DFT results

* LaGdCu2O4 [P-3m1, No. 164]: r2SCAN splitting between the top valence band and the next same-spin band 0.00 eV